According to the study of a defect in HSE06 (with r2SCAN+rVV10's lattice and size correction), H_i in tetragonal CaHgMo2O8 (I-4, no. 82) has a formation energy of interstitial H⁺ at the valence band maximum (HSE06, relative to H2 gas) of -2.06 eV. According to the study of a defect in HSE06 (with r2SCAN+rVV10's lattice and size correction), H_i in monoclinic O2Sc2Te (P2_1/m, no. 11) has a formation energy of interstitial H⁺ at the valence band maximum (HSE06, relative to H2 gas) of 1.32 eV.